Simulation summary

[r2SCAN+rVV10] amorphous SiO2 with 4.1 OH per nm², bis(1-dimethylamino-2-propoxo)nickel adsorbed on a full inhibitor layer of (dimethylamino)trimethylsilane (bound by SiMe3(NMe2) + H* → SiC3H9* + C2H7N; 2.8 per nm²), 1.45 nm² cell (remark: not checked against measurements; crowded by its periodic images; one patch of a glass that a learned potential made; the slab has a lower form): molecular adsorption energy (negative if bound) = -0.60 eV
[r2SCAN+rVV10] Ru (101̄0), bare, MoCl5 adsorbed on a full inhibitor layer of (dimethylamino)trimethylsilane (bound by SiMe3(NMe2) → SiC5H14N* + ½ H2; 2.2 per nm²), 0.92 nm² cell (remark: not checked against measurements; r2SCAN+rVV10's magnetism here may be an artefact): molecular adsorption energy (negative if bound) = -5.54 eV
[HSE06-D3(BJ)//r2SCAN+rVV10] a-Si₃N₄ with an areal density of 4.3 per nm² for NH₂ and 4.3 per nm² for NH, tetrakis(dimethylamido)hafnium adsorbed on a full inhibitor layer of 1,2-ethanedithiol (bound by ethanedithiol + NH2* → C2H5S2* + NH3; 3.4 per nm²), 1.16 nm² cell (remark: not checked against measurements; one patch of a glass that a learned potential made; the reference layer relaxed to a lower form; the slab has a lower form): molecular adsorption energy (negative if bound) = -0.84 eV
[optB88-vdW//r2SCAN+rVV10] OH-terminated amorphous HfO₂ (6.7 OH nm⁻²), methoxo(methyl)bis(methylcyclopentadienyl)hafnium adsorbed on a full inhibitor layer of ethanol (bound by EtOH + OH* → C2H5O* + H2O; 5.9 per nm²), 1.19 nm² cell (remark: not checked against measurements; one patch of a glass that a learned potential made): molecular adsorption energy (negative if bound) = -1.14 eV
[rev-vdW-DF2//r2SCAN+rVV10] bare Ge(100), with buckled dimers (p(2×2)), Si3H8 adsorbed, 1.28 nm² cell (remark: this method missed its lab check on desorption): molecular adsorption energy (negative if bound) = -0.59 eV
[rev-vdW-DF2//r2SCAN+rVV10] bare Cu(111), bis(2,4-dimethylpentadienyl)ruthenium adsorbed on a full inhibitor layer of aniline (bound by aniline → C6H6N* + ½ H2; 5.4 per nm²), less one molecule per cell,, 1.48 nm² cell (remark: not checked against measurements): molecular adsorption energy (negative if bound) = -0.52 eV
[optB88-vdW//r2SCAN+rVV10] Si₀.₅Ge₀.₅(100) whose mixed Si-Ge dimers bear OH on Si and H on Ge, on alternating sides of the row, tricarbonyl(trimethylenemethane)ruthenium adsorbed on a full inhibitor layer of (dimethylamino)trimethylsilane (bound by SiMe3(NMe2) + H* → SiC3H9* + C2H7N; 3.3 per nm²), less one molecule per cell,, 1.22 nm² cell (remark: not checked against measurements; one random arrangement of the alloy): molecular adsorption energy (negative if bound) = -0.74 eV
[r2SCAN+rVV10] bare (100) face of TiN, RuO4 adsorbed on a full inhibitor layer of 1-hexyne (bound by BuCCH → C6H9* + ½ H2; 5.6 per nm²), 1.78 nm² cell (remark: not checked against measurements; it binds more strongly between the inhibitors; its electronic state is in doubt; the adsorbed precursor is ionized, so this holds only at about one per cell): molecular adsorption energy (negative if bound) = -0.82 eV
[HSE06-D3(BJ)//r2SCAN+rVV10] OH-terminated a-WO₃ (4.1 OH/nm²) as a model for tungsten native oxide, MoO2Cl2 adsorbed on a full inhibitor layer of 3-hexyne (bound by hexyne + H* → C6H11*; 2.7 per nm²), 1.46 nm² cell (remark: not checked against measurements; one patch of a glass that a learned potential made): molecular adsorption energy (negative if bound) = -0.65 eV
[RPBE//r2SCAN+rVV10] bare Co(0001), H2O adsorbed on a full inhibitor layer of butylphosphonic acid (bound by BuPO3H2 → PC4H10O3* + ½ H2; 5.4 per nm²), 1.47 nm² cell (remark: r2SCAN+rVV10 missed its lab check on layers' densities and losses): molecular adsorption energy (negative if bound) = 1.09 eV
[ωB97M-V//r2SCAN+rVV10] AlN(0001), with NH2 on three in four of the top Al atoms and NH3 on the rest, carrying the product of Mo(cht)(CO)3 → Mo(cht)(CO)2* + CO, H2 adsorbed, 1.00 nm² cell (remark: not checked against measurements; the polar slab has an unscreened field): molecular adsorption energy (negative if bound) = -0.10 eV
[HSE06-D3(BJ)//r2SCAN+rVV10] rutile SnO₂(110) with 4.7 nm⁻² terminal OH and 4.7 nm⁻² bridging OH, MoOCl4 adsorbed, 1.29 nm² cell (remark: not checked against measurements; a lower, reacted state exists; includes a surface proton's move; sensitive to the slab's thickness): molecular adsorption energy (negative if bound) = -1.49 eV
[r2SCAN+rVV10] bare WC(0001), ending in W, tetrakis(dimethylamido)hafnium adsorbed on a full inhibitor layer of aniline (bound by aniline → C6H6N* + ½ H2; 3.4 per nm²), less one molecule per cell,, 0.88 nm² cell (remark: not checked against measurements; crowded by its periodic images; the layer has a lower form): molecular adsorption energy (negative if bound) = -1.21 eV
[r2SCAN+rVV10] hydroxylated wurtzite ZnO(0001), with 5.6 bridging OH per nm², bis(ethylcyclopentadienyl)ruthenium adsorbed, 1.08 nm² cell (remark: not checked against measurements; the polar slab has an unscreened field): molecular adsorption energy (negative if bound) = -1.16 eV
[rev-vdW-DF2//r2SCAN+rVV10] bare W(110), bis(acetylacetonato)dioxomolybdenum adsorbed on a full inhibitor layer of acetic acid (bound by AcOH → C2H3O2* + ½ H2; 7.4 per nm²), less one molecule per cell,, 1.48 nm² cell (remark: not checked against measurements): molecular adsorption energy (negative if bound) = -0.63 eV
[r2SCAN+rVV10] wurtzite CoO(0001) with 5.7 bridging OH per nm² (a model of cobalt's native oxide), carrying the product of O-H* + Mo(NtBu)2(NMe2)2 → O-Mo(NtBu)2(NMe2)* + HNMe2, H2 adsorbed, 1.40 nm² cell (remark: not checked against measurements; the reference surface relaxed to a lower form): molecular adsorption energy (negative if bound) = -0.07 eV
[rev-vdW-DF2//r2SCAN+rVV10] Si(100)-(2×1):Cl with one Cl per dimer atom, MoCl5 adsorbed, 1.18 nm² cell (remark: not checked against measurements): molecular adsorption energy (negative if bound) = -0.35 eV
[optB88-vdW//r2SCAN+rVV10] amorphous Al₂O₃ surface with 7.2 F atoms per nm², bis(ethylcyclopentadienyl)ruthenium adsorbed on a full inhibitor layer of (dimethylamino)trimethylsilane (bound by SiMe3(NMe2) → SiMe3(NMe2)*; 0.9 per nm²), 1.11 nm² cell (remark: not checked against measurements; crowded by its periodic images; one patch of a glass that a learned potential made; the slab has a lower form): molecular adsorption energy (negative if bound) = -1.42 eV
[r2SCAN+rVV10] bare Pt(111), H2 adsorbed on a full inhibitor layer of butanethiol (bound by BuSH → C4H9S* + ½ H2; 5.4 per nm²), 1.67 nm² cell (remark: this method missed its lab check on layers' densities and losses; the reference surface relaxed to a lower form): molecular adsorption energy (negative if bound) = -0.03 eV
[rev-vdW-DF2//r2SCAN+rVV10] amorphous MoO3 with 4.1 OH per nm² (a model of molybdenum's native oxide), MoCl5 adsorbed on a full inhibitor layer of acetic acid (bound by AcOH + OH* → C2H3O2* + H2O; 4.1 per nm²), less one molecule per cell,, 1.46 nm² cell (remark: not checked against measurements; a structure isn't fully relaxed; one patch of a glass that a learned potential made; the reference layer relaxed to a lower form): molecular adsorption energy (negative if bound) = -0.90 eV
[r2SCAN+rVV10] bare cubic TaN(100), distorted, bis(ethylcyclopentadienyl)ruthenium adsorbed, 1.54 nm² cell (remark: not checked against measurements; a structure isn't fully relaxed; the ideal slab's distortion is peculiar to this cell): molecular adsorption energy (negative if bound) = -1.19 eV
[optB88-vdW//r2SCAN+rVV10] hydroxylated monoclinic ZrO2(-111), with 4.5 bridging OH per nm², MoCl5 adsorbed on a full inhibitor layer of butylphosphonic acid (bound by BuPO3H2 + OH* → PC4H10O3* + H2O; 4.5 per nm²), 1.33 nm² cell (remark: not checked against measurements; the reference layer relaxed to a lower form): molecular adsorption energy (negative if bound) = -0.86 eV
[r2SCAN+rVV10] bare Ta(110), tricarbonyl(trimethylenemethane)ruthenium adsorbed, 1.23 nm² cell (remark: the adsorbed molecule has a nearly broken bond): molecular adsorption energy (negative if bound) = -8.27 eV
[ωB97M-V//r2SCAN+rVV10] OH-terminated amorphous Ta₂O₅ (4.7 OH nm⁻²), tricarbonyl(trimethylenemethane)ruthenium adsorbed on a full inhibitor layer of butylphosphonic acid (bound by BuPO3H2 + OH* → PC4H10O3* + H2O; 4.7 per nm²), 1.27 nm² cell (remark: not checked against measurements; one patch of a glass that a learned potential made; the slab has a lower form): molecular adsorption energy (negative if bound) = -0.63 eV
[optB88-vdW//r2SCAN+rVV10] Mo (110), bare, tris(tert-butoxy)(hydroxy)silane adsorbed on a full inhibitor layer of butanethiol (bound by BuSH → C4H9S* + ½ H2; 5.9 per nm²), 1.54 nm² cell (remark: not checked against measurements): molecular adsorption energy (negative if bound) = -0.89 eV